Formula  Symmetry  Functional  Computed maximum gap around the Fermi energy [eV]  Computed HOMO-LUMO gap [eV]
L-antimony(III) oxide fluoride  No. 62  r2SCAN  3.526  3.526